1. monoclinic SnIn4Co2Zr4 (space group P2/m): DFT (r2SCAN) formation energy -0.41 eV per atom